Formula; Space group; System; Functional; Remark; Result
AgScCr2O8·2H2O; P-1; (01-1) surface, ending in H over half a plane of Ag and OH; r²SCAN; -; computed surface electronic gap 1.70 eV
(0001) La2Zn6Ge3 surface; #189; Zn3Ge3 termination above La2Zn3; r²SCAN; -; WF 4.8 eV
scheelite-type SrCrO4; -; yttrium-on-strontium substitution (Y_Sr); HSE; further charges may be stable; "E(+/0) - E_VBM 2.96 eV; E_CBM - E(+/0) 0.89 eV"
brucite Mg(OH)2; #164; neutral missing magnesium atom (v_Mg), Mg-rich; r²SCAN+rVV10; -; change in total magnetic moment 0.0 μ_B
(10-10) HoAgPb surface; #186; AgPb termination above 2 Ho; r²SCAN; -; WF 4.4 eV
(11-20) ZnTeF6 surface; #148; 2 F termination above F; r²SCAN; -; specific surface energy 0.1 J/m²
Ba2Cd(BO3)2; C2/m; (11-2) surface, ending in O over O and Ba, from the bulk band edges; r²SCAN; -; valence band maximum below the vacuum level 5.1 eV
(110) WAl12 surface; #204; 2 Al termination above 2 Al and 2 Al; r²SCAN; -; WF 4.7 eV
Ra2In2O5; #46; antisite radium on the indium sublattice (Ra_In), site 4b at 0.25 0.56 0.02; r²SCAN with HSE06 band edges; further charges may be stable; "E_ZPL (electron capture, initial charge 0) 0.70 eV; dFC (electron capture, initial charge state 0) 0.91 eV; average phonon energy ⟨ħω⟩ for electron trapping at a defect of charge 0 36 meV; Huang–Rhys factor (lower bound) for electron capture in the 0 charge state 24.9; classical barrier for nonradiative electron capture in the 0 charge state 0.01 eV"
Ru0.767Co0.233Ga; #221; randomly substituted solid solution; r²SCAN; -; "average Co–Ga bond length 2.56 Å; average Ru–Ga bond length 2.58 Å"
AgCuInGaTe4; #82; missing tellurium atom (v_Te); DD-RSH-CAM; -; "E(2+/0) - E_VBM 0.12 eV; E_CBM - E(2+/0) 1.28 eV; E(0/-) - E_VBM 0.91 eV; E_CBM - E(0/-) 0.49 eV; E(-/2-) - E_VBM 1.14 eV; E_CBM - E(-/2-) 0.26 eV"
(100) CsBeAsO4 surface; #33; a half layer of Cs2O2 termination above BeAs, 2 O, O, O, 2 O, BeAs and Cs2O2, from the bulk band edges; r²SCAN; -; electron affinity 0.8 eV